Calculated properties

compound  symmetry  system  method  result
LuWO4  Cmmm  -  TM  DOS within ~0.2 eV of E<sub>F</sub> 0.446 states/eV per atom
Mg<sub>2</sub>Pt<sub>5</sub>Cu  I4/mmm  -  LDA (VWN)  DOS within ~0.2 eV of E<sub>F</sub> 0.594 states/eV per atom
CaMg<sub>2</sub>Cu<sub>3</sub>  P4/mmm  -  rMS-RPBEl  DOS within ~0.2 eV of E<sub>F</sub> 0.411 states/eV per atom
ReB<sub>2</sub>  R-3m  +1.6% isotropic strain within the (10-10) plane  PBEsol  DOS within ~0.2 eV of E<sub>F</sub> 0.291 states/eV per atom; strain energy 9.766 meV/atom; average in-plane normal stress (+ tensile, − compressive) 10.53 GPa
Zr<sub>2</sub>TiAuN  P4/mmm  -  AM05  DOS within ~0.2 eV of E<sub>F</sub> 0.754 states/eV per atom; spin polarization around the Fermi energy 6.93 %; largest local magnetic moment (spin contribution) 0.359 μ_B
SrPdCu4  P-6m2  -  PBEsol  DOS within ~0.2 eV of E<sub>F</sub> 0.285 states/eV per atom; G<sub>VRH</sub> 44.60 GPa; aggregate Young's modulus Y (VRH) 117.2 GPa; elastic stiffness coefficient c<sub>11</sub> 148.3 GPa; elastic stiffness coefficient c<sub>12</sub> 70.51 GPa; elastic stiffness coefficient c<sub>13</sub> 78.07 GPa
Cu<sub>2</sub>Ag<sub>5</sub>  C2/m  -  r2SCAN+rVV10  DOS within ~0.2 eV of E<sub>F</sub> 0.266 states/eV per atom
Ir2CuZn  P4mm  +0.75% uniaxial strain along [100]  vdW-DF2  DOS within ~0.2 eV of E<sub>F</sub> 0.925 states/eV per atom; average Fermi velocity 3.065 10⁵ m/s; strain energy 0.535 meV/atom; uniaxial stress (tension positive) 1.233 GPa